When a (110) slab of diamond cubic Sn (11.6 Å film, hydrogen-capped) is calculated with PET-OMAD-S (machine-learned potential), the excess energy per unit surface area vs. the bulk and free H2 molecules is 0.498 J/m2.
When a two-dimensional structure of CoCl2 [P-3m1] (2 layers) is calculated with HSEsol, the IP is 8.00 eV.